First-principles data

Task: estimate the PBEsol result for aluminium telluride [R-3c].
Answer: calculated density 5.494 g/cm^3, mean nearest-neighbor separation 2.748 angstrom, unit-cell edge length a 6.969 angstrom, lattice parameter c 18.83 angstrom and average distance from the Te site to its 4 nearest neighbors 2.783 angstrom
In the lab, Al2Te3 (hexagonal) shows a density of 4.5 g/cm³ (298 K).

Task: estimate the PBE result for NbW₂TiO₈ [Cmmm].
Answer: calculated density 7.729 g/cm^3, mean nearest-neighbor separation 1.998 angstrom, unit-cell edge length a 6.795 angstrom, unit cell dimension b 6.954 angstrom, lattice parameter c 5.788 angstrom and average distance from the Ti site to its 6 nearest neighbors 2.005 angstrom

Q: What does PBE give for BaTi₂HfO₆ [R3] (remark: doubtful)?
A: The calculated density is 6.564 g/cm^3, the mean nearest-neighbor separation is 2.093 angstrom, the unit-cell edge length a is 5.520 angstrom, the lattice parameter c is 14.60 angstrom and the average distance from the Ti site to its first coordination shell is 2.058 angstrom.

Task: estimate the PBEsol result for cubic hafnium dioxide [Fm-3m].
Answer: calculated density 11.05 g/cm^3
As measured, it has a density of 10.3 g/cm³ (fluorite, high-temperature phase).